{"formula": "Hf2WAl2Ga", "sg": "C2/m", "xc": "r²SCAN", "shortest distance from W to its first shell of neighbours [Å]": 2.648, "longest distance from W to its first shell of neighbours [Å]": 2.653}
{"formula": "CrPt2Al", "sg": "P4/mmm", "xc": "r²SCAN", "transverse speed of sound in a polycrystal [km/s]": 2.635, "elastic Debye temperature [K]": 358.3}
{"formula": "Cd7BeS6Se2", "sg": "P3m1", "case": "-2% biaxial strain in the (11-20) plane", "xc": "MACE-MPA-0 (machine-learned potential)", "volume [Å³/atom]": 25}
{"formula": "GaCoF6", "sg": "R-3", "case": "+1.5% uniaxial strain along [0001]", "xc": "r²SCAN", "spin polarisation near the Fermi level [%]": -100, "largest spin moment on one atom [μB]": 3.246, "energy relative to the unstrained cell [meV/atom]": 0.794, "uniaxial stress, positive in tension [GPa]": 1.475}